First-principles data

1. isolated Sc⁰–Cr⁰ atom pair, lowest electronic state found, relative to the separate atoms: scalar-relativistic r2SCAN (remark: not checked against measurements) V(r = 1.1 Å) 36.75 eV, V(r = 1.2 Å) 21.77 eV, V(r = 1.3 Å) 12.45 eV, V(r = 1.4 Å) 6.730 eV, V(r = 1.5 Å) 3.193 eV, V(r = 1.6 Å) 1.269 eV
2. isolated system of two neutral ruthenium atoms, lowest electronic state found, relative to the separate atoms: scalar-relativistic ωB97M-V (remark: not checked against measurements) V(r = 1.3 Å) 36.03 eV, V(r = 1.4 Å) 19.18 eV, V(r = 1.5 Å) 9.207 eV, V(r = 1.6 Å) 3.513 eV, V(r = 1.8 Å) -0.956 eV, V(r = 2 Å) -1.595 eV
3. isolated Kr⁰–Cd⁰ atom pair, lowest electronic state found, relative to the separate atoms: scalar-relativistic ωB97M-V (remark: not checked against measurements) V(r = 1.3 Å) 59.24 eV, V(r = 1.4 Å) 40.70 eV, V(r = 1.5 Å) 28.25 eV, V(r = 1.6 Å) 19.77 eV, V(r = 1.8 Å) 9.941 eV, V(r = 2 Å) 5.195 eV
4. isolated He⁰–Sc⁰ atom pair, lowest electronic state found, relative to the separate atoms: scalar-relativistic Hartree-Fock (remark: not checked against measurements) V(r = 2 Å) 0.791 eV, V(r = 2.2 Å) 0.587 eV, V(r = 2.4 Å) 0.444 eV, V(r = 2.6 Å) 0.332 eV, V(r = 2.8 Å) 0.243 eV, V(r = 3 Å) 0.174 eV
5. isolated Nb⁰–Ta⁰ atom pair, lowest electronic state found, relative to the separate atoms: scalar-relativistic r2SCAN (remark: not checked against measurements; lacks spin-orbit coupling, which matters here) V(r = 1.8 Å) -1.480 eV, V(r = 2 Å) -3.683 eV
6. an isolated pair of neutral H and Re atoms, lowest electronic state found, relative to the separate atoms: scalar-relativistic r2SCAN (remark: not checked against measurements) V(r = 0.07 Å) 8175.5 eV, V(r = 0.1 Å) 4657.7 eV, V(r = 0.125 Å) 3190.7 eV, V(r = 0.15 Å) 2286.6 eV, V(r = 0.2 Å) 1272.1 eV, V(r = 0.25 Å) 771.9 eV
7. isolated K⁰–Cu⁰ atom pair, lowest electronic state found, relative to the separate atoms: scalar-relativistic Hartree-Fock (remark: not checked against measurements) V(r = 0.2 Å) 10323.0 eV, V(r = 0.25 Å) 6366.5 eV, V(r = 0.3 Å) 4087.8 eV, V(r = 0.35 Å) 2751.4 eV, V(r = 0.4 Å) 1939.5 eV, V(r = 0.45 Å) 1419.1 eV
8. an isolated pair of neutral Cu and Ge atoms, lowest electronic state found, relative to the separate atoms: scalar-relativistic Hartree-Fock (remark: not checked against measurements) V(r = 2 Å) 0.295 eV
9. isolated He⁰–V⁰ atom pair, lowest electronic state found, relative to the separate atoms: scalar-relativistic PBE0 (remark: not checked against measurements) V(r = 1.2 Å) 4.905 eV, V(r = 1.3 Å) 2.984 eV, V(r = 1.4 Å) 1.809 eV, V(r = 1.5 Å) 1.106 eV, V(r = 1.6 Å) 0.693 eV, V(r = 1.8 Å) 0.320 eV
10. isolated Li⁰–W⁰ atom pair, lowest electronic state found, relative to the separate atoms: scalar-relativistic PBE0 (remark: not checked against measurements; lacks spin-orbit coupling, which matters here) V(r = 2.2 Å) -0.812 eV
11. an isolated pair of neutral Be and Al atoms, lowest electronic state found, relative to the separate atoms: scalar-relativistic PBE0 (remark: not checked against measurements) V(r = 2 Å) -0.221 eV, V(r = 2.2 Å) -0.678 eV
12. an isolated pair of neutral Se and Bi atoms, lowest electronic state found, relative to the separate atoms: scalar-relativistic Hartree-Fock (remark: not checked against measurements) V(r = 0.35 Å) 9697.1 eV, V(r = 0.4 Å) 6710.7 eV, V(r = 0.45 Å) 4740.1 eV, V(r = 0.5 Å) 3380.1 eV, V(r = 0.6 Å) 1827.3 eV, V(r = 0.7 Å) 1069.5 eV
13. an isolated pair of neutral H and Cl atoms, lowest electronic state found, relative to the separate atoms: scalar-relativistic Hartree-Fock (remark: not checked against measurements) V(r = 0.05 Å) 3524.9 eV, V(r = 0.07 Å) 2261.7 eV, V(r = 0.1 Å) 1355.4 eV, V(r = 0.125 Å) 956.5 eV, V(r = 0.15 Å) 707.6 eV, V(r = 0.2 Å) 429.1 eV
14. isolated C⁰–I⁰ atom pair, lowest electronic state found, relative to the separate atoms: scalar-relativistic ωB97M-V (remark: not checked against measurements; the basis may hold a barely bound electron too tightly) V(r = 0.15 Å) 10404.7 eV
15. isolated Sn⁰–Lu⁰ atom pair, lowest electronic state found, relative to the separate atoms: scalar-relativistic MP2 (remark: not checked against measurements) V(r = 1.1 Å) 172.5 eV, V(r = 1.2 Å) 114.2 eV, V(r = 1.3 Å) 75.78 eV, V(r = 1.4 Å) 50.21 eV, V(r = 1.5 Å) 33.18 eV, V(r = 1.6 Å) 21.82 eV
16. isolated Cs⁰–Tl⁰ atom pair, lowest electronic state found, relative to the separate atoms: scalar-relativistic LDA (remark: not checked against measurements) V(r = 0.4 Å) 9303.1 eV, V(r = 0.45 Å) 6534.1 eV, V(r = 0.5 Å) 4748.8 eV, V(r = 0.6 Å) 2654.0 eV, V(r = 0.7 Å) 1542.8 eV, V(r = 0.8 Å) 944.3 eV
17. an isolated pair of neutral Li and Te atoms, lowest electronic state found, relative to the separate atoms: scalar-relativistic LDA (remark: not checked against measurements) V(r = 0.8 Å) 83.16 eV, V(r = 0.9 Å) 52.73 eV, V(r = 1 Å) 34.40 eV, V(r = 1.1 Å) 22.98 eV, V(r = 1.2 Å) 15.48 eV, V(r = 1.3 Å) 10.27 eV
18. isolated Ti⁰–Zn⁰ atom pair, lowest electronic state found, relative to the separate atoms: scalar-relativistic ωB97M-V (remark: not checked against measurements) V(r = 1.1 Å) 56.27 eV, V(r = 1.2 Å) 37.09 eV, V(r = 1.3 Å) 25.02 eV, V(r = 1.4 Å) 17.24 eV, V(r = 1.5 Å) 11.97 eV, V(r = 1.6 Å) 8.392 eV
19. isolated Ca⁰–Ge⁰ atom pair, lowest electronic state found, relative to the separate atoms: scalar-relativistic LDA (remark: not checked against measurements) V(r = 0.2 Å) 11688.3 eV, V(r = 0.25 Å) 7119.7 eV, V(r = 0.3 Å) 4603.3 eV, V(r = 0.35 Å) 3146.4 eV, V(r = 0.4 Å) 2252.8 eV, V(r = 0.45 Å) 1638.9 eV
20. an isolated pair of neutral Cr and Xe atoms, lowest electronic state found, relative to the separate atoms: scalar-relativistic LDA (remark: not checked against measurements) V(r = 2.2 Å) 1.384 eV, V(r = 2.4 Å) 0.467 eV, V(r = 2.6 Å) 0.080 eV, V(r = 2.8 Å) -0.072 eV, V(r = 3 Å) -0.124 eV, V(r = 3.25 Å) -0.132 eV
21. isolated N⁰–Ni⁰ atom pair, lowest electronic state found, relative to the separate atoms: scalar-relativistic CCSD(T) (remark: not checked against measurements) V(r = 0.9 Å) 33.57 eV, V(r = 1 Å) 18.49 eV, V(r = 1.1 Å) 9.298 eV, V(r = 1.2 Å) 3.781 eV, V(r = 1.3 Å) 0.653 eV, V(r = 1.4 Å) -1.131 eV
22. isolated Be⁰–K⁰ atom pair, lowest electronic state found, relative to the separate atoms: scalar-relativistic CCSD(T) (remark: not checked against measurements) V(r = 0.3 Å) 836.4 eV, V(r = 0.35 Å) 585.1 eV, V(r = 0.4 Å) 421.6 eV, V(r = 0.45 Å) 313.3 eV, V(r = 0.5 Å) 240.1 eV, V(r = 0.6 Å) 152.9 eV
23. an isolated pair of neutral Hf and Pb atoms, lowest electronic state found, relative to the separate atoms: scalar-relativistic r2SCAN (remark: not checked against measurements) V(r = 1 Å) 336.3 eV, V(r = 1.1 Å) 215.9 eV
24. isolated Br⁰–Te⁰ atom pair, lowest electronic state found, relative to the separate atoms: scalar-relativistic r2SCAN (remark: not checked against measurements) V(r = 0.7 Å) 909.8 eV, V(r = 0.8 Å) 553.7 eV, V(r = 0.9 Å) 342.7 eV, V(r = 1 Å) 219.7 eV, V(r = 1.1 Å) 145.3 eV, V(r = 1.2 Å) 97.75 eV
25. isolated Mo⁰–Tc⁰ atom pair, lowest electronic state found, relative to the separate atoms: scalar-relativistic PBE0 (remark: not checked against measurements) V(r = 0.7 Å) 877.0 eV, V(r = 0.8 Å) 518.9 eV, V(r = 0.9 Å) 302.2 eV, V(r = 1 Å) 176.5 eV, V(r = 1.1 Å) 103.3 eV, V(r = 1.2 Å) 59.80 eV
26. isolated Ca⁰–La⁰ atom pair, lowest electronic state found, relative to the separate atoms: scalar-relativistic PBE0 (remark: not checked against measurements) V(r = 0.6 Å) 1039.8 eV, V(r = 0.7 Å) 618.7 eV, V(r = 0.8 Å) 394.2 eV, V(r = 0.9 Å) 263.4 eV, V(r = 1 Å) 178.2 eV, V(r = 1.1 Å) 119.1 eV
27. isolated Ru⁰–Xe⁰ atom pair, lowest electronic state found, relative to the separate atoms: scalar-relativistic LDA (remark: not checked against measurements) V(r = 2.4 Å) -0.369 eV, V(r = 2.6 Å) -0.351 eV, V(r = 2.8 Å) -0.228 eV, V(r = 3 Å) -0.251 eV, V(r = 3.25 Å) -0.219 eV
28. isolated Ag⁰–Re⁰ atom pair, lowest electronic state found, relative to the separate atoms: scalar-relativistic MP2 (remark: not checked against measurements; lacks spin-orbit coupling, which matters here) V(r = 1.8 Å) 7.820 eV, V(r = 2 Å) 2.542 eV, V(r = 2.2 Å) 0.242 eV, V(r = 2.4 Å) -0.673 eV
29. isolated H⁰–Y⁰ atom pair, lowest electronic state found, relative to the separate atoms: scalar-relativistic PBE0 (remark: not checked against measurements) V(r = 0.25 Å) 516.2 eV, V(r = 0.3 Å) 355.7 eV, V(r = 0.35 Å) 257.8 eV, V(r = 0.4 Å) 192.1 eV, V(r = 0.45 Å) 145.2 eV, V(r = 0.5 Å) 110.5 eV
30. isolated Ar⁰–Cd⁰ atom pair, lowest electronic state found, relative to the separate atoms: scalar-relativistic ωB97M-V (remark: not checked against measurements) V(r = 0.25 Å) 9074.6 eV, V(r = 0.3 Å) 6063.1 eV, V(r = 0.35 Å) 4140.5 eV, V(r = 0.4 Å) 2897.0 eV, V(r = 0.5 Å) 1558.5 eV, V(r = 0.6 Å) 917.1 eV
31. isolated H⁰–N⁰ atom pair, lowest electronic state found, relative to the separate atoms: scalar-relativistic LDA (remark: not checked against measurements) V(r = 0.6 Å) 7.271 eV, V(r = 0.7 Å) 1.017 eV, V(r = 0.8 Å) -2.108 eV, V(r = 0.9 Å) -3.549 eV
32. isolated N⁰–Mg⁰ atom pair, lowest electronic state found, relative to the separate atoms: scalar-relativistic ωB97M-V (remark: not checked against measurements) V(r = 0.3 Å) 917.9 eV, V(r = 0.35 Å) 640.9 eV, V(r = 0.4 Å) 455.2 eV, V(r = 0.45 Å) 328.4 eV, V(r = 0.5 Å) 240.7 eV, V(r = 0.6 Å) 135.9 eV